AlN (aluminum nitride), N-site O complexed with Al-site Zr, charge +1, spin 1/2, about Cs symmetry, nucleus: O with 3 Al at 1.88 to 1.92 Å and 1 Zr at 2.20 Å, part of the defect, 2.2 Å from the atom with the most spin | DFT-HSE06 | isotropic ¹⁷O hyperfine constant A$_{iso}$: -6.11 MHz | ¹⁷O dipolar hyperfine coupling T (A∥ = a$_{iso}$ + 2T): -5.96 MHz | nuclear quadrupole coupling constant of ¹⁷O: 1.64 MHz | asymmetry of the EFG tensor: 0.72 | ∫(ρ↑ − ρ↓) dV over the atom's Voronoi cell: 0.066 electrons | atomic s spin population ρ$_s$ (PAW sphere): 0.001 electrons
Zn at the Σ7 (321)[-111] symmetric tilt grain boundary in fcc Ir, 1.21 solute atoms per nm² | RPBE (remark: the same calculation in r2SCAN missed its lab check) | minimum segregation energy over all sites, relative to the most stable bulk Ir site (negative if bound): -0.17 eV
interstitial H in amorphous In-Ti oxide (In:Ti = 5:1), 155-atom sample no. 1 | HISS (remark: a learned potential made the glass; not checked against measurements) | energy below the CB edge at which the formation energies of the most stable +1 site and the most stable -1 site cross (hydride only for charge -1): -0.64 eV | trap depth below E$_C$ of the (+1/-1) level, with the energetically preferred site taken for each charge: -0.30 eV
a-In-Zn-O (cation ratio In:Zn = 5:1), In atom (bonded to 6 O; 3.44 Å from the defect) at interstitial H (charge -1; as H on metal; nearest metals In at 1.9 Å, In at 2.0 Å, Zn at 2.7 Å, In at 3.2 Å and In at 3.4 Å) | HSE06 on r2SCAN geometries (remark: such values missed their lab check, which had only other elements; a learned potential made the glass; usually not the lowest form at this charge) | ¹¹⁵In NQCC (C_Q): 173 MHz
sapphire (alumina), Al-site Ta, net spin 3 μB at charge -1 and 2 μB at charge -2 | HISS (remark: one vibration describes it poorly; from an extrapolated curve; such values missed their lab check) | Huang–Rhys factor in charge state -2, starting from the geometry of charge state -1: 49
dangling bond of N3≡Ga• type near the SiO$_2$ interface with both polar faces of GaN, 0.7 Å into the GaN from interface 1, the Ga face, (0001), of GaN against SiO2, total charge 0, reaction: among the atoms of Ga-F + H2O, a step that breaks Ga-F, Ga-O and Ga-O and forms Ga-O, Ga-O and Ga-F | DFT-r2SCAN (remark: one path at one site in one model; not checked against measurements) | initial-state energy E$_{IS}$ referenced to the isolated neutral passivated dangling bond and H$_2$O(g): -0.18 eV | relative energy of the final state (zero = neutral passivated site alone + H$_2$O gas): -1.64 eV
Si$_{0.5}$Ge$_{0.5}$(100) with OH-terminated Si and H-terminated Ge on every dimer, on alternate sides of the row, reaction O-H* + ZnEt2 → O-ZnEt* + C2H6 (first ligand exchange), 1.22 nm² cell | rev-vdW-DF2//r2SCAN+rVV10 (remark: r2SCAN+rVV10 missed its lab check on barriers; one random arrangement of the alloy) | energy barrier measured from the adsorbed state: 0.77 eV | transition state energy with respect to the isolated reactants: 0.12 eV | reverse activation barrier measured from the adsorbed final state: 1.68 eV | effective energy barrier including the desorption step (largest climb from any state to any later state): 0.77 eV
non-crystalline In–Ga–Zn oxide with [In]:[Ga]:[Zn] = 1:4:1, O atom (neighbours Ga at 1.80 Å (which has 4 O), Ga at 1.83 Å (5 O); 2.92 Å from the defect) at an O vacancy holding one H (charge -1; as H on metal; the missing O was bonded to 3 Ga; nearest metals Ga at 1.7 Å, Ga at 1.7 Å, Ga at 1.7 Å, Ga at 3.5 Å and Ga at 3.7 Å) | HSE06 ΔSCF on r2SCAN geometries (remark: not checked against measurements; a learned potential made the glass; metals trap two of the electrons, and in HSE06 such forms are almost never as stable as charge +1; without the cell's charged background, about 0.2 eV higher per unit of positive charge) | O 1s chemical shift in binding energy, referenced to the average of all O sites in the defect-free film: -1.30 eV
tetragonal P42/nmc ZrO$_2$ co-doped with Al on 3.12% of cation sites and H on 1.56% of anion sites, stress-free, one quasi-random Zr31AlO63H cell | HSE06 on r2SCAN+rVV10 geometries (remark: the same calculation in r2SCAN+rVV10 missed its lab check) | energy relative to the polar orthorhombic Pca2_1 phase: 19.3 meV per formula unit
a-In-Ga-O (cation ratio In:Ga = 1:1), Ga atom (bonded to 5 O; 3.27 Å from the defect) at an O vacancy (charge +2; the missing O was bonded to 3 In and 1 Ga; nearest metals In at 2.0 Å, In at 2.1 Å, Ga at 2.3 Å, In at 2.5 Å and Ga at 3.3 Å) | HSE06 on r2SCAN geometries (remark: such values missed their lab check; a learned potential made the glass) | C_Q (e²qQ/h) of ⁷¹Ga: -12.9 MHz
amorphous SiO$_2$ with a monoclinic HfO$_2$(001) overlayer, Si atom (bonded to 3 O at 1.62 to 1.71 Å and 1 Si at 2.36 Å; 1.4 Å from the defect's centre; 1.5 Å into the amorphous SiO2 from the interface) at an O vacancy (charge 0; 2.0 Å into the amorphous SiO2 from the interface) in a stack | PBEsol ΔSCF on HSE06 geometries (remark: atoms' shifts narrowly missed their lab check; one small model of the interface; the frozen core made Si's shifts 12% too large in test molecules) | Si 2p core-level shift relative to the same atom in the defect-free structure: -0.95 eV | initial-state component of the Si 2p CLS vs. the same atom in the defect-free cell: -0.49 eV | core-hole screening contribution to the Si 2p shift with respect to the same atom in the absence of the defect: -0.46 eV
As replacing Si at the (211) twin in C11b-structured MoSi$_2$, substituting for Si 1.2 Å from the boundary plane, one solute atom per 0.85 nm² | DFT-r2SCAN (remark: not checked against measurements) | segregation energy relative to a substitutional site in bulk MoSi$_2$ (negative = favorable segregation): -0.33 eV
sinoite (disilicon dinitride oxide), Si-site Fe, net spin 4 μB at charge 0 and 5 μB at charge -1 | r2SCAN + one-dimensional multiphonon theory with HSE06 coupling (remark: from an extrapolated curve; near or past the s-wave limit, so it only shows fast capture; such values missed their lab check badly, and real capture can be far faster) | σ$_p$ (direct multiphonon, 300 K, q = -1): 1.3e-13 cm²
reaction Ni(EtCp)2(g) + 28 H2O(g) → Ni(s) + 14 CO2(g) + 37 H2(g) | optB88-vdW//rev-vdW-DF2 (remark: this method missed its lab check, putting depositions too far uphill) | reaction energy without zero-point or thermal corrections: 11.15 eV | reaction free energy at 200 °C with each gas at 1 bar: -6.39 eV | reaction free energy at 300 °C with each gas at 1 bar: -8.68 eV | reaction free energy at 400 °C with each gas at 1 bar: -11.07 eV
bixbyite Y$_2$O$_3$(111) after fluorination to 3.1 bridging F atoms per nm², etch step *YF + HF(g) → *YF-F + H (on 1 O), where F is shared with Y and Y (HF splitting its H-F bond), at a site with one Y that starts bonded to O at 2.21, O at 2.27, O at 2.30, O at 2.32, O at 2.34 and F at 2.40 Å, 1.94 nm² cell | r2SCAN+rVV10 (remark: charges from the smooth valence density) | summed Bader partial charge of the atoms supplied by the gas (after reaction, before product desorption): -0.20 e
cubic boron arsenide, B-site Be complexed with an interstitial H atom, charge 0, Cs symmetry, atom: the defect's H, with 1 Be and 1 As as neighbours | DFT-r2SCAN | Be-H-As angle: 104 °